According to r²SCAN, Ag2AlSbS4 (P1, no. 1) (remark: signs depend on the cell's orientation) has a piezoelectric charge constant (d21) of 21.3 pC/N, a piezoelectric charge constant (d22) of -24.7 pC/N, a piezoelectric charge constant (d23) of 1.1 pC/N, a piezoelectric charge constant (d24) of -13.3 pC/N, a piezoelectric charge constant (d25) of -15.5 pC/N and a piezoelectric charge constant (d26) of -29.1 pC/N.

According to r2SCAN+rVV10 and r2SCAN, Ba4SbAsO (I4mm) (remark: signs depend on the cell's orientation) has a piezoelectric charge constant (d15) of 5.8 pC/N, a piezoelectric charge constant (d31) of -2.6 pC/N and a piezoelectric charge constant (d33) of 7.9 pC/N.

At the r2SCAN+rVV10 and r2SCAN level, K(NH3)2NH2 (C222_1, no. 20) (remark: signs depend on the cell's orientation) shows a piezoelectric charge constant (d14) of -1.5 pC/N, a piezoelectric charge constant (d25) of -1.3 pC/N and a piezoelectric charge constant (d36) of -8.3 pC/N.

At the r2SCAN+rVV10 and r2SCAN level, the copper aluminum telluride CuAl5Te8 (C2, no. 5) (remark: signs depend on the cell's orientation) shows a piezoelectric charge constant (d14) of 0.7 pC/N, a piezoelectric charge constant (d16) of -1.2 pC/N, a piezoelectric charge constant (d21) of -1.4 pC/N, a piezoelectric charge constant (d22) of 0.5 pC/N, a piezoelectric charge constant (d23) of 1.0 pC/N and a piezoelectric charge constant (d25) of 0.3 pC/N.

At the r²SCAN level, Li2SeO4·H2O (P2_1, no. 4) (remark: signs depend on the cell's orientation) shows a piezoelectric charge constant (d34) of 5.2 pC/N and a piezoelectric charge constant (d36) of 0.8 pC/N.

According to r2SCAN+rVV10 and r2SCAN, indium(III) sulfide (Imm2, no. 44) (remark: signs depend on the cell's orientation) has a piezoelectric charge constant (d15) of -2.8 pC/N, a piezoelectric charge constant (d24) of 18.5 pC/N, a piezoelectric charge constant (d31) of -1.4 pC/N, a piezoelectric charge constant (d32) of 5.7 pC/N and a piezoelectric charge constant (d33) of -4.8 pC/N.

At the r²SCAN level, BaHfSi3O9 (P-6c2, no. 188) (remark: signs depend on the cell's orientation) shows a piezoelectric charge constant (d22) of 1.5 pC/N.

At the r²SCAN level, strontium trisulfide (P-42_1m, no. 113) (remark: signs depend on the cell's orientation) shows a piezoelectric charge constant (d14) of -17.1 pC/N and a piezoelectric charge constant (d36) of -9.7 pC/N.

At the r²SCAN level, BiMg2SbO6 (R3, no. 146) (remark: signs depend on the cell's orientation) shows a piezoelectric charge constant (d11) of -0.9 pC/N, a piezoelectric charge constant (d14) of 3.1 pC/N, a piezoelectric charge constant (d15) of -4.6 pC/N, a piezoelectric charge constant (d22) of -1.9 pC/N, a piezoelectric charge constant (d31) of 1.8 pC/N and a piezoelectric charge constant (d33) of -1.5 pC/N.

According to r2SCAN+U and HSE06, the zirconium vanadium oxide Zr11VO24 (Pmm2, no. 25) (remark: signs depend on the cell's orientation) has a piezoelectric charge constant (d15) of 113 pC/N, a piezoelectric charge constant (d24) of 58.6 pC/N, a piezoelectric charge constant (d31) of 2.0 pC/N, a piezoelectric charge constant (d32) of -1.1 pC/N and a piezoelectric charge constant (d33) of 0.3 pC/N.

At the r²SCAN level, the potassium tin oxide K2SnO2 (P2_12_12_1, no. 19) (remark: signs depend on the cell's orientation) shows a piezoelectric charge constant (d14) of 5.0 pC/N, a piezoelectric charge constant (d25) of 7.9 pC/N and a piezoelectric charge constant (d36) of 2.9 pC/N.

According to r2SCAN+rVV10 and r2SCAN, ordered Hg0.5Zn0.5Te (Pmn2_1, no. 31) (remark: signs depend on the cell's orientation) has a piezoelectric charge constant (d15) of 4.6 pC/N, a piezoelectric charge constant (d24) of 6.4 pC/N, a piezoelectric charge constant (d31) of 1.6 pC/N, a piezoelectric charge constant (d32) of 0.3 pC/N and a piezoelectric charge constant (d33) of -0.7 pC/N.

At the r²SCAN level, Ba3B6O11F2 (P2_1, no. 4) (remark: signs depend on the cell's orientation) shows a piezoelectric charge constant (d14) of 2.1 pC/N, a piezoelectric charge constant (d16) of -5.2 pC/N, a piezoelectric charge constant (d21) of 1.7 pC/N, a piezoelectric charge constant (d22) of 0.9 pC/N, a piezoelectric charge constant (d23) of -3.0 pC/N and a piezoelectric charge constant (d25) of -1.2 pC/N.

At the r²SCAN level, Nd3CuSiS7 (P6_3, no. 173) (remark: signs depend on the cell's orientation) shows a piezoelectric charge constant (d14) of -1.9 pC/N, a piezoelectric charge constant (d15) of -6.2 pC/N, a piezoelectric charge constant (d31) of -5.9 pC/N and a piezoelectric charge constant (d33) of 11.7 pC/N.

At the r2SCAN+rVV10 and r2SCAN level, TlSbP2Se6 (P2_1, no. 4) (remark: signs depend on the cell's orientation) shows a piezoelectric charge constant (d34) of 3.3 pC/N and a piezoelectric charge constant (d36) of -5.6 pC/N.

According to r²SCAN, K4BaSi3O9 (Ama2, no. 40) (remark: signs depend on the cell's orientation) has a piezoelectric charge constant (d15) of 3.2 pC/N, a piezoelectric charge constant (d24) of 5.6 pC/N, a piezoelectric charge constant (d31) of -0.1 pC/N, a piezoelectric charge constant (d32) of 3.3 pC/N and a piezoelectric charge constant (d33) of -3.8 pC/N.

At the r²SCAN level, BaZnTe2O7 (Ama2, no. 40) (remark: signs depend on the cell's orientation) shows a piezoelectric charge constant (d15) of -1.0 pC/N, a piezoelectric charge constant (d24) of -3.6 pC/N, a piezoelectric charge constant (d31) of -2.2 pC/N, a piezoelectric charge constant (d32) of -0.2 pC/N and a piezoelectric charge constant (d33) of 2.9 pC/N.

At the r2SCAN+rVV10 and r2SCAN level, MgSnAsP (Cc, no. 9) (remark: signs depend on the cell's orientation) shows a piezoelectric charge constant (d31) of -1.4 pC/N, a piezoelectric charge constant (d32) of 1.5 pC/N, a piezoelectric charge constant (d33) of 0.0 pC/N and a piezoelectric charge constant (d35) of 0.6 pC/N.

According to r²SCAN, the Zr-Pd-Bi compound Zr3Pd4Bi4 (I-42m, no. 121) (remark: signs depend on the cell's orientation) has a piezoelectric charge constant (d14) of -0.2 pC/N and a piezoelectric charge constant (d36) of -0.4 pC/N.

At the r2SCAN+U and HSE06 level, BaLaBiNiO6 (P1, no. 1) (remark: signs depend on the cell's orientation) shows a piezoelectric charge constant (d11) of -4.2 pC/N, a piezoelectric charge constant (d12) of 1.7 pC/N, a piezoelectric charge constant (d13) of -0.3 pC/N, a piezoelectric charge constant (d14) of 0.0 pC/N, a piezoelectric charge constant (d15) of -1.3 pC/N and a piezoelectric charge constant (d16) of 3.7 pC/N.

According to r²SCAN, lanthanum hafnium oxynitride (I2_12_12_1, no. 24) (remark: signs depend on the cell's orientation) has a piezoelectric charge constant (d14) of -2.1 pC/N, a piezoelectric charge constant (d25) of -3.6 pC/N and a piezoelectric charge constant (d36) of -9.6 pC/N.

According to r²SCAN, the tantalum cobalt germanide TaCoGe (F-43m, no. 216) (remark: signs depend on the cell's orientation) has a piezoelectric charge constant (d14) of -2.1 pC/N.

At the r2SCAN+rVV10 and r2SCAN level, SbP5 (Cm, no. 8) (remark: signs depend on the cell's orientation) shows a piezoelectric charge constant (d11) of -14.3 pC/N, a piezoelectric charge constant (d12) of 1.8 pC/N, a piezoelectric charge constant (d13) of 4.2 pC/N, a piezoelectric charge constant (d15) of 2.6 pC/N, a piezoelectric charge constant (d24) of -0.6 pC/N and a piezoelectric charge constant (d26) of -1.2 pC/N.

According to r2SCAN+rVV10 and r2SCAN, the copper cadmium gallium selenide CuCd2GaSe4 (I-42m, no. 121) (remark: signs depend on the cell's orientation) has a piezoelectric charge constant (d14) of -8.1 pC/N and a piezoelectric charge constant (d36) of -3.3 pC/N.

At the r2SCAN+rVV10 and r2SCAN level, TeSe (P1, no. 1) (remark: signs depend on the cell's orientation) shows a piezoelectric charge constant (d31) of 5.9 pC/N, a piezoelectric charge constant (d32) of -7.1 pC/N, a piezoelectric charge constant (d33) of 0.5 pC/N, a piezoelectric charge constant (d34) of 3.9 pC/N, a piezoelectric charge constant (d35) of -2.0 pC/N and a piezoelectric charge constant (d36) of -14.8 pC/N.

According to r²SCAN, Ca4Al2Si2O11 (C2) (remark: signs depend on the cell's orientation) has a piezoelectric charge constant (d14) of 2.0 pC/N, a piezoelectric charge constant (d16) of 4.5 pC/N, a piezoelectric charge constant (d21) of 1.5 pC/N, a piezoelectric charge constant (d22) of -0.6 pC/N, a piezoelectric charge constant (d23) of -0.7 pC/N and a piezoelectric charge constant (d25) of -0.7 pC/N.

According to r²SCAN, Au3SbS3 (R3c, no. 161) (remark: signs depend on the cell's orientation) has a piezoelectric charge constant (d15) of -15.1 pC/N, a piezoelectric charge constant (d22) of -2.8 pC/N, a piezoelectric charge constant (d31) of -2.5 pC/N and a piezoelectric charge constant (d33) of -12.7 pC/N.

At the r2SCAN+U and HSE06 level, the magnesium manganese tantalum oxide Mg2MnTaO6 (P1, no. 1) (remark: signs depend on the cell's orientation) shows a piezoelectric charge constant (d11) of 0.4 pC/N, a piezoelectric charge constant (d12) of 0.0 pC/N, a piezoelectric charge constant (d13) of -1.1 pC/N, a piezoelectric charge constant (d14) of 3.5 pC/N, a piezoelectric charge constant (d15) of -1.5 pC/N and a piezoelectric charge constant (d16) of -1.8 pC/N.

According to r²SCAN, Zn(OH)2 (P212121) (remark: signs depend on the cell's orientation) has a piezoelectric charge constant (d14) of -16.6 pC/N, a piezoelectric charge constant (d25) of -8.3 pC/N and a piezoelectric charge constant (d36) of -11.1 pC/N.

According to r2SCAN+U and HSE06, MnPtSbO6 (Pc, no. 7) (remark: signs depend on the cell's orientation) has a piezoelectric charge constant (d31) of 2.0 pC/N, a piezoelectric charge constant (d32) of 2.4 pC/N, a piezoelectric charge constant (d33) of -3.1 pC/N and a piezoelectric charge constant (d35) of -1.3 pC/N.

At the r2SCAN+rVV10 and r2SCAN level, CuInTeS (Cc, no. 9) (remark: signs depend on the cell's orientation) shows a piezoelectric charge constant (d11) of -1.8 pC/N, a piezoelectric charge constant (d12) of 0.3 pC/N, a piezoelectric charge constant (d13) of 0.3 pC/N, a piezoelectric charge constant (d15) of 3.0 pC/N, a piezoelectric charge constant (d24) of -3.0 pC/N and a piezoelectric charge constant (d26) of 0.6 pC/N.

At the r²SCAN level, Cu2HgSiSeS3 (Cm, no. 8) (remark: signs depend on the cell's orientation) shows a piezoelectric charge constant (d31) of 1.1 pC/N, a piezoelectric charge constant (d32) of 0.4 pC/N, a piezoelectric charge constant (d33) of -0.3 pC/N and a piezoelectric charge constant (d35) of 0.7 pC/N.